Calculated properties

Within rev-vdW-DF2, the reaction WBr2* → WBr* + Br* on W(110) is found to have a d(W–Br) at the transition state for the bond being cleaved of 2.93 Å, a rigid-slab imaginary frequency at the first-order saddle point, given as a positive number of 45 cm^-1, a transition-state net Bader charge of the adsorbate of -0.76 e and a ΔE_ZPE‡ for the forward reaction of -0.01 eV.